{"compound": "TiMoCo6", "space_group": "P4/mmm, No. 123", "system": "Fe on the Co site (FeCo) (next to 8 Co, 2 Mo and 2 Ti), 1 in 24", "method": "PBEsol", "near-Fermi-level density of states (DOS, window half-width ≈ 0.4 eV) [states/eV per atom]": 1.067, "degree of spin polarisation around E_F [%]": -3.08, "total magnetization of the cell [Bohr magnetons]": 1.153, "highest spin moment of any atom [Bohr magnetons]": 0.876}
{"compound": "Mg3Sc3CuGe2", "space_group": "P31m, No. 157", "system": "Ga on the Ge site (GaGe), 1 in 6", "method": "r2SCAN", "cell length a [angstrom]": 6.992, "unit-cell parameter c [angstrom]": 4.039, "⟨d⟩ from the doped site to its 9 NNs [angstrom]": 2.834, "lattice volume change on a per-atom basis [%]": 0.355}